DFT results

At the r²SCAN level, LiTmNiSn in F-43m shows an average QTAIM charge of Li of 0.83 e, an average QTAIM charge of Tm of 1.36 e, an average QTAIM charge of Ni of -1.09 e and an average QTAIM charge of Sn of -1.10 e.
According to r2SCAN+rVV10 shifted to the HSE06 gap, C10H10F2N2O4 in P21 has a long-wavelength index of refraction of 1.66, a clamped-ion dielectric permittivity ε(∞) of 2.75, an index of refraction at 589 nm of 1.69, a Δn(λ → ∞) of 0.271, a birefringence (λ = 589 nm) of 0.303 and an Abbe value of 35.
At the r2SCAN+U shifted to the HSE06 gap level, MgNb4VO12 in P1 shows a calculated absorption onset energy minus bandgap of 0.17 eV, a direct absorption edge (α = 10 μm⁻¹) of 1.72 eV, a direct absorption coefficient at 589 nm of 13 per μm and an ideal solar cell efficiency for a 0.5 μm thick absorber with direct absorption only of 27.8 %.
According to r2SCAN+rVV10, NaRuCl6 in R-3m has a ΔEf of -1.01 eV/atom.
At the r2SCAN shifted to the HSE06 gap level, Cs2In2(Te4O10)(TeO3)2 in P-1 shows a real part of the refractive index at 589 nm with the electric field 35° off the b axis of 1.86, a refractive index n at 33° from [100] (λ = 589 nm) of 1.98 and a refractive index (589 nm, 36° from c) of 2.01.
According to r²SCAN, Sc2Cu6Al in P-3m1 has a scandium 3d density of states at the Fermi energy per eV per scandium atom of 0.83, a copper 3d density of states at the Fermi energy per eV per copper atom of 0.10 and an aluminum 3p density of states at the Fermi energy per eV per aluminum atom of 0.43.
At the r2SCAN+rVV10 shifted to the HSE06 gap level, ErICl2 in C2/m (remark: 4f levels left out) shows a direct absorption edge (α = 1 μm⁻¹) of 4.80 eV, a calculated absorption onset energy minus bandgap of 0.29 eV, a direct absorption edge (α = 10 μm⁻¹) of 4.88 eV, a direct absorption coefficient at 589 nm of 0.00 per μm and an ideal solar cell efficiency for a 0.5 μm thick absorber with direct absorption only of 0.0 %.
At the r2SCAN+rVV10 level, TiSnS3 in P21/m shows a normalized first moment of the occupied S 3p projected density of states about EF of -3.70 eV.
According to r²SCAN, Sr8Ga2Ge in C2/m has a n(Ga 4s) per atom summed over filled states of 1.7, a normalized first moment of the occupied Ga 4s projected density of states about EF of -5.63 eV, a n(Ga 4p) per atom summed over filled states of 3.7, a normalized first moment of the occupied Ga 4p projected density of states about EF of -0.95 eV, a n(Ge 4s) per atom summed over filled states of 1.8 and a normalized first moment of the occupied Ge 4s projected density of states about EF of -7.80 eV.
According to r²SCAN, Ag7MgF12 in R-3 has an elastic stiffness C11 of 36.3 GPa, an elastic stiffness C12 of 17.0 GPa, an elastic stiffness C13 of 15.4 GPa, an elastic stiffness C33 of 33.1 GPa, an elastic stiffness C44 of 6.9 GPa and an elastic stiffness C14 of 1.2 GPa.
At the r2SCAN+rVV10 level, C6H10N18O2 in P-1 shows an average QTAIM charge of C of 1.29 e, an average QTAIM charge of H of 0.50 e, an average QTAIM charge of O of -0.66 e and an average QTAIM charge of N of -0.64 e.
At the r²SCAN level, Ba2Pd6SiSb in R-3m shows a 450 nm reflectance of 45 %, a 550 nm reflectance of 47 %, a 633 nm reflectance of 44 % and a 650 nm reflectance of 44 %.
According to r2SCAN+rVV10, AgCu2Cl6 in P-1 has a rigidity modulus of 13.3 GPa, a modulus of elasticity of 33.7 GPa, a Poisson's ratio of 0.26, a ρ of 3.76 g cm⁻³, a modulus of hydrostatic compression of 23.3 GPa and an AU of 0.87.
At the r²SCAN level, RuRhZnSb in F-43m shows a ΔEf of -0.26 eV/atom.
According to r2SCAN+rVV10 shifted to the HSE06 gap, Ra(H2S)(SH)2 in Pmc21 has a long-wavelength index of refraction of 1.87, a clamped-ion dielectric permittivity ε(∞) of 3.51, an index of refraction at 589 nm of 1.92, a Δn(λ → ∞) of 0.092, a birefringence (λ = 589 nm) of 0.105 and an Abbe value of 27.
According to r2SCAN+rVV10, C7H6ClN3 in P21/c has a calculated band gap Eg of 3.09 eV.
At the r2SCAN shifted to the HSE06 gap level, CuH4P2O6 in P21/c shows a direct absorption edge (α = 1 μm⁻¹) of 4.47 eV, a calculated absorption onset energy minus bandgap of 0.00 eV, a direct absorption edge (α = 10 μm⁻¹) of 4.58 eV, a direct absorption coefficient at 589 nm of 0.00 per μm and an ideal solar cell efficiency for a 0.5 μm thick absorber with direct absorption only of 0.0 %.
According to r2SCAN+rVV10, Tl4N2Br5 in C2/m has a calculated E_gap with SO coupling of 0.00 eV.
According to r²SCAN, La2Ag4InGa3 in P-4m2 has an average QTAIM charge of La of 1.58 e, an average QTAIM charge of Ag of -0.69 e, an average QTAIM charge of In of 0.07 e and an average QTAIM charge of Ga of -0.15 e.
According to r²SCAN, Ir2TaAl in P4/mmm has a N(EF) including spin-orbit coupling of 0.39 per eV per atom and a cohesive energy Ec including the spin-orbit interaction of 6.86 eV/atom.
According to r2SCAN+U, La3Mn4CmO12 in Pm has a Cm magnetic moment of -6.41 Bohr magnetons.
According to r2SCAN+U, MgNiF4 in I41md has an avg. spin mag. moment per Ni (own + induced) of 2 Bohr magnetons.
At the r2SCAN+rVV10 level, C6H4BrClO in P21/c shows a calculated band gap Eg of 3.66 eV.
At the r2SCAN+rVV10 level, Cr2Te2Se in R-3m shows a net magnetic moment μ of 0.00 μB per atom.
According to r²SCAN, PdCu in R-3m has an interband imaginary permittivity ε″ at 0.5 eV of 31, an interband imaginary permittivity ε″ at 0.75 eV of 33, an interband imaginary permittivity ε″ at 1 eV of 29, an interband imaginary permittivity ε″ at 1.25 eV of 26, an interband imaginary permittivity ε″ at 1.5 eV of 23 and an interband imaginary permittivity ε″ at 2 eV of 17.
At the r²SCAN level, BaAgF5 in C2/c shows an average Bader volume of Ag of 13.2 Å3, an average Bader volume of Ba of 23.6 Å3 and an average Bader volume of F of 14.0 Å3.
According to r²SCAN, Pb4Zr3TiO12 in Cm has a ΔE(VB1–VB2) of 0.00 eV.
At the r²SCAN level, ScMgSi in I4/mmm shows a mean imaginary part of the interband dielectric function from 800 to 2500 nm of 24.
According to r²SCAN, Rb3AcBi2O6 in P-3m1 has a ΔE(VB1–VB2) of 0.13 eV.
At the r2SCAN+rVV10 level, C10H14MnO9 in P-1 shows an elastic stiffness C11 of 46.5 GPa, an elastic stiffness C12 of 18.9 GPa, an elastic stiffness C13 of 27.7 GPa, an elastic stiffness C22 of 35.3 GPa, an elastic stiffness C23 of 19.4 GPa and an elastic stiffness C33 of 65.0 GPa.
At the r2SCAN+rVV10 level, HoYCBr2 in P3m1 shows a ΔE(VB1–VB2) of 0.00 eV.
According to r2SCAN+rVV10, Na2AgPaBr8 in P2/m has a ΔE(VB1–VB2) of 0.34 eV.